c-Si, In_Si, defects of charge -1 at 1 × 10²⁰ cm⁻³, no scattering by free electrons or holes by HSE06 (partly with r2SCAN force constants) + T-matrix and Boltzmann transport (remark: the same calculation in r2SCAN missed its lab check on dopants that give free carriers) -> mean phonon-defect scattering rate (1 THz) 0.38 ns⁻¹, mean phonon-defect scattering rate (1.5 THz) 3.4 ns⁻¹, mean phonon-defect scattering rate (2 THz) 41 ns⁻¹, mean phonon-defect scattering rate (3 THz) 93 ns⁻¹, mean phonon-defect scattering rate (4 THz) 96 ns⁻¹, mean phonon-defect scattering rate (6 THz) 93 ns⁻¹
zinc blende AlN with In on 41.7% of the cation sites, stress-free, one quasi-random Al28In20N48 cell by LDA (remark: not checked against measurements) -> lattice constant a 4.583 Å
β-Ga2O3 (space group C2/m), Cr on Ga's site, on the Ga site with 6 O neighbours at a mean 2.00 Å, net spin 1 μB at charge +2 and 2 μB at charge +1, in a metastable form at charge +2 by HSE06 (remark: may be a broken-symmetry spin state; such values missed their lab check) -> emission width at 0 K (electron capture at charge +2) 0.68 eV
free-standing ZrO2 slab (parent phase: polar orthorhombic Pca21, orientation: (011), cation layers: 6), polar axis along c, 1×2 supercell, 1 O²⁻ transferred from the negative to the positive surface per 76 Å² by one-shot HSE06 on r2SCAN+rVV10 orbitals and geometries (remark: not checked against measurements; rough, as the bare film leaves this phase) -> energy change from the bare film (per pair of charges put on the faces, negative if favorable) 3.026 eV
Hf2Si (space group No. 140), off-center substitutional Cl at the Hf site by RPBE (remark: not checked against measurements) -> formation energy relative to that of Cl's most stable site (extreme Hf-rich limit, where a native defect costs no energy) 4.93 eV, formation energy relative to that of Cl's most stable site (extreme Si-rich limit, where a native defect costs no energy) 0.00 eV, formation energy relative to that of Cl's most stable site (chemical potentials midway between their two extremes) 1.89 eV
CH2C(C)O* dissociation into CH2* and CCO* on Ru(0001) by harmonic transition-state theory on rev-vdW-DF2 (remark: this method missed its lab check on barriers) -> log10 of the forward rate constant in s⁻¹ (200 °C) 8.8, log10 of the forward rate constant in s⁻¹ (300 °C) 9.7, log10 of the forward rate constant in s⁻¹ (400 °C) 10.3, log10 of the backward rate constant in s⁻¹ (300 °C, per site at unit coverages) 5.0
wurtzite AlN co-doped with Mg (16.7% of cation sites) and Ta (8.33% of cation sites), (0001) film, -3% epitaxial strain, one Al36Mg8Ta4N48 SQS supercell, single-domain state by LDA (remark: not checked against measurements) -> piezoelectric constant e33 1.27 C/m², piezoelectric constant e31 -0.77 C/m², piezoelectric constant e15 -0.54 C/m², piezoelectric constant e31,f of a clamped film -1.21 C/m²
CoO(CH2CHCH2)* dissociation into CoO* and CH2CHCH2* on Co(0001) by harmonic transition-state theory on r2SCAN+rVV10//rev-vdW-DF2 (remark: the same calculation in rev-vdW-DF2 missed its lab check on barriers) -> log10 of the forward rate constant in s⁻¹ (200 °C) 3.6, log10 of the forward rate constant in s⁻¹ (300 °C) 5.3, log10 of the forward rate constant in s⁻¹ (400 °C) 6.4, log10 of the backward rate constant in s⁻¹ (300 °C, per site at unit coverages) 4.9
β-Si3N4(0001) with 6.0 NH2 and 6.0 NH per nm², etch step (*N)2SiF2 + Cl2(g) → (*N)SiClF2 + *NCl (Cl2 breaking the Si-N back bond; once the site has reacted with 1 HF; the site also has a dative bond to *NH2), 1.50 nm² cell by r2SCAN+rVV10 -> zero-point correction to the activation barrier (from the adsorbed state) -0.04 eV, zero-point correction to the transition-state energy (relative to the separated reactants) -0.02 eV, zero-point correction to the adsorption energy before reaction 0.03 eV, zero-point correction to the reaction energy (from the separated reactants to the product) 0.03 eV
yttrium-doped wurtzite Al0.75Sc0.25N (16.7% of cation sites), (0001) film, +1% biaxial strain, Al28Sc12Y8N48 SQS cell, homogeneous polarization switching via the h-BN-like structure by r2SCAN+rVV10 -> spontaneous polarization (half the charge switched along c) 93.1 μC/cm², mean travel of the anions relative to the cations 0.940 Å, effective charge of an anion over its travel -3.06 e
electron-induced dipolar dissociation of gaseous HfOI2 into I⁻ and HfOI⁺ by PBE0-D3(BJ)//ωB97X-D3(BJ) (remark: not checked against measurements) -> thermochemical threshold energy at 0 K 8.07 eV
wurtzite Al0.67Sc0.33N in which Mg replaces 4.17% of the cations and O replaces 4.17% of the anions, zero pressure, one Al30Sc16Mg2N46O2 SQS by HSE06 (remark: not checked against measurements) -> lattice constant a 3.280 Å, lattice constant c 4.961 Å
Σ11 (332)[1-10] symmetric tilt grain boundary in bcc W by PBEsol + Landauer transport (remark: the same calculation in r2SCAN missed its lab check) -> specific resistance 1.53 fΩ m², mean electron reflection probability 58.6 %, Landauer conductance per area 0.3833 ×10¹⁵ S/m²
gas-phase dissociative ionization e⁻ + AlCl2(OMe) → AlCl(OMe) + Cl⁺ + 2 e⁻ by CCSD(T)//ωB97X-D3(BJ) (remark: not checked against measurements) -> thermochemical threshold energy at 0 K 17.94 eV
solid Pt(C10H5F7NO)2 (C10H5F7NO has SMILES [O-]C(=Cc1ccccn1)C(F)(F)C(F)(F)C(F)(F)F), molecular crystal, SG P21/c, 2 f.u./primitive cell, hypothetical packing modeled on the Pd analog by r2SCAN+rVV10//rev-vdW-DF2 (remark: the same calculation in rev-vdW-DF2 missed its lab check on differences between like compounds) -> static sublimation energy (no vibrations) 185.5 kJ/mol, sublimation enthalpy at 298 K (estimated as the static energy minus 2RT) 180.5 kJ/mol
SiO2, recoiling Si atom, α-quartz structure, bonded to 4 O, 180-atom cell at 0 K, kicked along [0.5 0.5 -1 -0.51], 36° from pointing at a bonded neighbour, on a line that passes 0.7 Å from the O atom 3.4 Å ahead by r2SCAN molecular dynamics (remark: this method missed its lab check in oxides; from the kinematics of one head-on collision with a free atom) -> minimum Xe ion energy to give the threshold recoil (for any lasting damage) 64.4 eV, minimum electron energy to give the threshold recoil (for any lasting damage) 355 keV
a single Mo adatom on Cu(100) with Ge in a quarter of its top layer by PBEsol (remark: the same calculation in r2SCAN+rVV10 missed its lab check on metal adatoms; the adatom is metastable, as it's lower once it enters or rearranges the surface; the added element's arrangement is assumed) -> adsorption energy from the free atom (negative if bound) -3.066 eV
a-In–Ga–Zn–O with cation ratio In:Ga:Zn = 1:4:1, Ga atom (bonded to 4 O; 3.41 Å from the defect) at an O vacancy holding two H (charge 0; as two H on metals; the missing O was bonded to 3 Ga; nearest metals Ga at 1.8 Å, Ga at 2.0 Å, Ga at 2.4 Å, Ga at 2.8 Å and Zn at 3.2 Å) by HSE06 on r2SCAN geometries (remark: such values missed their lab check; a learned potential made the glass) -> quadrupole coupling C_Q of ⁷¹Ga -10.4 MHz
gas-phase DEA channel Co(OAc) + e⁻ → Co⁻ + OAc by CCSD(T)//ωB97X-D3(BJ) (remark: not checked against measurements; spin-contaminated) -> thermochemical threshold energy at 0 K 2.96 eV
zinc-blende SiC, calcium hopping between interstitial positions, path: the lowest for long-range travel, charge +2 by r²SCAN (remark: a rival form or path lies close; not checked against measurements) -> migration volume (positive if pressure raises the barrier) 1.0 Å³, slope of the migration barrier with tensile biaxial strain in the (001) plane (minimum over orientations) -20 meV/%, slope of the migration barrier with tensile biaxial strain in the (001) plane (maximum over orientations) -17 meV/%, slope of the migration barrier with tensile strain under uniaxial stress along [110] (minimum over orientations) -126 meV/%, slope of the migration barrier with tensile strain under uniaxial stress along [110] (maximum over orientations) 108 meV/%
reaction Rh(acac)(CO)2(g) + 1/2 [AlCl3]2(g) + 2 H2(g) → RhAl(s) + CH3CCC(CH3)O(g) + 2 CO(g) + 3 HCl(g) + H2O(g), acac: acetylacetonate by optB88-vdW//rev-vdW-DF2 (remark: this method missed its lab check, putting depositions too far uphill) -> electronic reaction energy 5.03 eV, reaction free energy with each gas at 1 bar (200 °C) 2.18 eV, reaction free energy with each gas at 1 bar (300 °C) 1.61 eV, reaction free energy with each gas at 1 bar (400 °C) 1.05 eV
gaseous Hf(MeCp)2Me(OMe), name: methoxo(methyl)bis(methylcyclopentadienyl)hafnium by B2GP-PLYP-D3(BJ)//ωB97X-D3(BJ) (remark: not checked against measurements; more diffuse functions might bind the anion more; the ion is at best metastable) -> adiabatic electron affinity -0.39 eV, anion vertical detachment energy 0.05 eV
P substituting for Al at the coincidence interface of Al3Sc(111) with N-terminated TiN(111), substituting on the most open Al site, one solute atom per 0.87 nm², matched at 1:4 surface cells, rotated by 0°, TiN strained by -3.4% and -3.4% by r²SCAN (remark: not checked against measurements; an idealized interface, with no sites tried inside the TiN) -> segregation energy from a substitutional site in bulk Al3Sc (negative if bound) -0.34 eV
gas-phase ligand-exchange reaction SiCl4 + AlH3 → SiHCl3 + AlH2Cl by ωB97X-D3(BJ) -> Si-Cl distance (reacting bond in the first reactant) 2.02 Å, Si-Cl Mayer bond order (reacting bond in the first reactant) 1.25, Hirshfeld charge on the Si in the first reactant 0.34 e, Al-H distance (reacting bond in the second reactant) 1.59 Å, Al-H Mayer bond order (reacting bond in the second reactant) 0.95, Hirshfeld charge on the Al in the second reactant 0.49 e